r2SCAN+rVV10 gives Ir substituting for Al (Ir$_{\mathrm{Al}}$) in aluminum antimonide a distance from the Ir atom to its nearest neighbour, Sb (charge -1) of 2.56 Å and a displacement of the Ir atom from the lattice site (charge -1) of 0.21 Å.